Computed values

ωB97X-D3(BJ) run on gaseous Ti(CH3)2CpI finished: dipole moment = 3.32 D
ωB97X-D3(BJ) run on gaseous RuClF(CO)3 finished: dipole moment = 5.67 D
ωB97M-V without VV10//ωB97X-D3(BJ) run on gaseous Si(OMe)3(dmp), name: (3-dimethylaminopropyl)trimethoxysilane finished: dipole moment = 0.39 D
rev-vdW-DF2 run on gaseous Zr(C17H29)(C7H7) (C17H29 has SMILES CC(C)(C)c1cc(C(C)(C)C)[c-](C(C)(C)C)c1, C7H7 has SMILES C1=CC=C[CH-]C=C1), from the crystal with space group P21/c, 4 formula units per primitive cell finished: dipole moment = 2.65 D, mean Zr-C bond length = 2.422 Å
ωB97M-V without VV10//ωB97X-D3(BJ) run on gaseous Pt(OH)(dmap), name: (1-dimethylamino-2-propoxo)(hydroxo)platinum finished: dipole moment = 6.50 D
ωB97X-D3(BJ) run on gaseous Sn(CH3O)2Cl2 finished: dipole moment = 0.39 D
rev-vdW-DF2 run on gaseous Sc(C12H19N2)3 (C12H19N2 has SMILES CC(C)N=C(C#CC1CC1)[N-]C(C)C), from the crystal with space group P-1, 2 formula units per primitive cell, hypothetical packing copied from the Ho analogue, an ordered model of a disordered crystal finished: dipole moment = 1.46 D, mean Sc-N bond length = 2.214 Å
ωB97X-D3(BJ) run on gaseous CoH(PF3)3 finished: dipole moment = 1.08 D
rev-vdW-DF2 run on gaseous Tl4(OtBu)4, from the crystal with space group P-43n, 8 formula units per primitive cell finished: dipole moment = 0.00 D, mean Tl-O bond length = 2.518 Å
ωB97X-D3(BJ) run on gaseous RuH(chd)F(CO)2, chd: 1,3-cyclohexadiene finished: dipole moment = 3.94 D
ωB97X-D3(BJ) run on gaseous RhH(SiH3)2(PF3)3 finished: dipole moment = 1.40 D
ωB97X-D3(BJ) run on gaseous Co(OOH)(CO)3 finished: dipole moment = 2.87 D